Simulation summary

compound; space group; method; result
SNF3; Pnma; r2SCAN+D3(BJ); calculated band gap 4.9 eV
Pd5Ge; C2/m; WC; mean density of states in a window of roughly ±0.4 eV centred on E_F 0.739 states/eV per atom
Sc4PtNi2Ga; R-3m; DFT (PBEsol); lowest ω_opt(Γ) (< 0 if imaginary) 56.78 1/cm
Nb4ZrC4; I4/m; PET-MAD-S 1.6 (machine-learned potential); "C44 110.5 GPa; VRH Poisson's ratio 0.239; longitudinal wave velocity of the polycrystalline aggregate 7.251 km/s; v_t (polycrystal) 4.244 km/s; Debye temperature from elastic wave velocities 599.3 K"